DFT results

| compound | symmetry | method | remark | mixing enthalpy with respect to P6̄2m KNaTe and P6̄2m KAgTe [meV atom⁻¹] |
|---|---|---|---|---|
| Ag₂K₃NaTe₃ | Amm2 | PBEsol | doubtful: the cell and its end members may not have kept one structure | 3.593 |